LaMg6Zn2 (space group P4/mmm), (112) face | RPBE | adsorption energy of H by RPBE -0.31 eV
Cu3InSb2 (space group Cmcm), (021) surface | RPBE (remark: relaxed again to a volume 9% larger than its try's) | adsorption energy of H by RPBE 0.30 eV
TiCoP (space group Pnma), (210) surface | RPBE | adsorption energy of H by RPBE -0.83 eV | adsorption energy of OH by RPBE -0.82 eV | adsorption energy of H less that of OH by RPBE -0.01 eV
MgPdIn (space group F-43m), (111) surface | RPBE | adsorption energy of H by RPBE 0.00 eV | adsorption energy of OH by RPBE -0.49 eV | adsorption energy of H less that of OH by RPBE 0.49 eV
Pd5In3 (space group Pbam), (201) face, slab: large | RPBE | adsorption energy of H by RPBE -0.35 eV | adsorption energy of S by RPBE -0.779 eV | adsorption energy of H less that of S by RPBE 0.43 eV
CoPd2Te2 (space group Ibam), (010) face | RPBE | adsorption energy of H by RPBE 0.43 eV | adsorption energy of S by RPBE 1.061 eV | adsorption energy of H less that of S by RPBE -0.63 eV
NiVTe2 (space group Pmna), (010) face | RPBE | adsorption energy of H by RPBE 0.41 eV | adsorption energy of N by RPBE 1.18 eV | adsorption energy of H less that of N by RPBE -0.77 eV
Cs2AuZn (space group R3m), (0001) surface | RPBE | adsorption energy of H by RPBE 0.111 eV | adsorption energy of CO by RPBE -0.20 eV | adsorption energy of H less that of CO by RPBE 0.31 eV
HgZnSe2 (space group R3m), (11-20) face | RPBE (remark: relaxed again to a volume 10% larger than its try's) | adsorption energy of H by RPBE 0.85 eV
YIr3Ga2 (space group P6/mmm) | RPBE | adsorption energy of H by RPBE -0.78 eV | adsorption energy of OH by RPBE -0.78 eV | adsorption energy of H less that of OH by RPBE 0.00 eV
Pd7Te3 (space group C2/m), (11-2) face | RPBE | adsorption energy of H by RPBE -0.14 eV | adsorption energy of CO by RPBE -1.157 eV | adsorption energy of H less that of CO by RPBE 1.02 eV
Bi2Sn2Te5 (space group P-3m1), (0001) surface | RPBE | adsorption energy of H by RPBE 1.31 eV
TiPd5Si (space group P4/mmm), (112) face | RPBE | adsorption energy of H by RPBE -0.51 eV | adsorption energy of OH by RPBE -0.92 eV | adsorption energy of H less that of OH by RPBE 0.41 eV
TiZnAl2 (space group P4/mmm), (111) face | RPBE | adsorption energy of H by RPBE -0.42 eV | adsorption energy of OH by RPBE -1.049 eV | adsorption energy of H less that of OH by RPBE 0.63 eV
Zr2PSe2 (space group R-3m), (0001) face | RPBE | adsorption energy of H by RPBE 0.94 eV
Ba2Ni2Rh (space group P-3m1), (0001) face, slab: large | RPBE | adsorption energy of H by RPBE -0.43 eV | adsorption energy of S by RPBE -2.512 eV | adsorption energy of H less that of S by RPBE 2.08 eV